BaAg₂SiTe₄ (space group I222) was studied in HSE06 hybrid DFT, where its calculated min. direct gap equals 0.18 eV.